First-principles data

Formula; Symmetry; Method; ε_∞ (isotropic average); Direction-averaged n(0)
AuCl; I41/amd; PBE+D3(BJ); 5.547; 2.355